First-principles data

[optB88-vdW//rev-vdW-DF2] VSi2 [P6_222, no. 180], (20-21)-oriented surface, outer planes as cut: VSi2/VSi2/Si/VSi at depths of 0.0/0.6/1.2/1.3 Å (remark: not checked against measurements): electron work function = 4.55 eV [measured: VSi2 (P6222): work function = 3.2 eV (298 K)]
[r²SCAN+rVV10//rev-vdW-DF2] PdAl [P2_13, no. 198], (100)-oriented surface, outer planes as cut: AlPd/AlPd/Pd/Al at depths of 0.0/1.0/2.4/2.5 Å (remark: not checked against measurements): electron work function = 4.43 eV
[r²SCAN+rVV10 on rescaled PBEsol geometries] Pb [Fm-3m, no. 225], (332)-oriented surface, unreconstructed (111) vicinal (remark: not checked against measurements): electron work function = 3.85 eV [measured: Pb (Fm-3m): work function = 4.01 eV (photoelectric)]
[RPBE//rev-vdW-DF2] Ni2Si [Pnma], (012) surface, outer planes as cut: Si/Si/Ni/Ni at depths of 0.0/0.1/0.4/0.5 Å, axes: 5.0 × 3.7 × 7.0 Å (remark: not checked against measurements): electron work function = 4.82 eV [measured: Ni2Si (Pnma): work function = 4.94 eV]
[r²SCAN+rVV10] pseudomorphic Co monolayer on Ru(0001) (remark: the added element's arrangement is assumed): electron work function = 4.57 eV
[rev-vdW-DF2] TiSi2 [Fddd, no. 70], (113)-oriented surface, outer planes as cut: Si/Si/Si/Si at depths of 0.0/0.6/0.8/1.4 Å, axes: 4.8 × 8.3 × 8.5 Å (remark: not checked against measurements): electron work function = 4.95 eV [measured: TiSi2 (Fddd): work function = 4 eV (approximate mid-value of reported values)]
[RPBE on rescaled PBEsol geometries] MoSi2, (2 1 -1) surface, C11b structure, unreconstructed, vicinal to (110), lowest-energy edge termination in PBEsol at midway chemical potentials, whose least coordinated atom is Si with 5 neighbours, stoichiometric (remark: not checked against measurements): electron work function = 4.36 eV
[RPBE] Cu(110) under 3% of biaxial tension: electron work function = 4.24 eV
[optB88-vdW//rev-vdW-DF2] PtSi [Pnma, no. 62], (102)-oriented surface, outer planes as cut: Pt/Pt/Si/Pt at depths of 0.0/0.6/1.2/1.3 Å, axes: 5.7 × 3.6 × 6.0 Å (remark: not checked against measurements): electron work function = 4.91 eV [measured: PtSi (Pnma): work function = 5.4 eV (approximate mid-value of reported values)]
[DFT (r2SCAN)] CoSi2 [Fm-3m], (311) surface, fluorite-type structure, 16.0 Å slab, relaxed in the 1×1 cell, cut between atomic planes 0.40 Å apart, with Co outermost on one side and Si on the other (remark: may be of another magnetic state; r2SCAN probably overstates the clean faces' magnetism): electron work function (on the side cut with Co outermost) = 5.25 eV, electron work function (on the side cut with Si outermost) = 4.76 eV
[RPBE] Bi/Mo(110) surface alloy with 0.25 ML Bi in the top layer (remark: the added element's arrangement is assumed): electron work function = 3.94 eV
[r²SCAN+rVV10//rev-vdW-DF2] NiSi [Pnma, no. 62], (101)-oriented surface, outer planes as cut: Si/Si/Si/Ni at depths of 0.0/0.7/1.4/1.5 Å, axes: 5.2 × 3.4 × 5.6 Å (remark: not checked against measurements): electron work function = 5.07 eV [measured: NiSi (Pnma): work function = 4.84 eV]
[rev-vdW-DF2] VAl3 [I4/mmm, no. 139], (211)-oriented surface, outer planes as cut: Al/Al/V/Al at depths of 0.0/0.4/0.8/1.2 Å, axes: 3.8 × 3.8 × 8.3 Å (remark: not checked against measurements): electron work function = 4.62 eV
[r²SCAN+rVV10//rev-vdW-DF2] HfSi [Pnma, no. 62], (011)-oriented surface, outer planes as cut: Si2/Hf2/Hf2/Si2 at depths of 0.0/0.8/1.6/2.4 Å, axes: 6.9 × 3.8 × 5.2 Å (remark: not checked against measurements): electron work function = 4.45 eV
[DFT-PBEsol] pseudomorphic Ru monolayer on Rh(111) (remark: the added element's arrangement is assumed): electron work function = 5.34 eV
[RPBE//rev-vdW-DF2] CuAl [C2/m, no. 12], (110)-oriented surface, outer planes as cut: Al/Al/Cu/Al at depths of 0.0/0.5/0.9/1.3 Å, axes: 12.1 × 4.1 × 6.9 Å (remark: not checked against measurements): electron work function = 4.34 eV